Simulation summary

BaCaRh2Ge2 (P4mm, #99) / r²SCAN / bulk resistivity × MFP, c direction 20.84 10⁻¹⁶ Ω m²
Y3C2 (P-3m1) / PBEsol / bulk resistivity × MFP, c direction 126.4 10⁻¹⁶ Ω m²
HfRu2Si2 (I4/mmm, #139), on the lattice of HfNi2Si2 / PBEsol / bulk resistivity × MFP, c direction 6.254 10⁻¹⁶ Ω m²
Zr4NiSn (I422, #97), on the lattice of Zr4NiGe / r²SCAN / bulk resistivity × MFP, c direction 15.03 10⁻¹⁶ Ω m²
ZrN (P-62m) / PBEsol / bulk resistivity × MFP, c direction 7.542 10⁻¹⁶ Ω m²
Sr2PtRh3 (R-3m, #166) / r²SCAN / bulk resistivity × MFP, c direction 12.96 10⁻¹⁶ Ω m²
La3N2S (P-3m1, #164) / r²SCAN / bulk resistivity × MFP, c direction 120.4 10⁻¹⁶ Ω m²
MgLuAu2Zn2 (P-3m1, #164), on the lattice of MgLaAu2Zn2 / PBEsol / bulk resistivity × MFP, c direction 14.01 10⁻¹⁶ Ω m²
Au2ZnGa2 (P-3m1) / PBEsol / bulk resistivity × MFP, c direction 12.04 10⁻¹⁶ Ω m²
Nb2Cu (P4/nmm, #129) / PBEsol / bulk resistivity × MFP, c direction 14.71 10⁻¹⁶ Ω m²
YHf2 (R-3m) / r²SCAN / bulk resistivity × MFP, c direction 19.29 10⁻¹⁶ Ω m²
PtAl4Sn (P4/mmm, #123) / PBEsol / bulk resistivity × MFP, c direction 15.40 10⁻¹⁶ Ω m²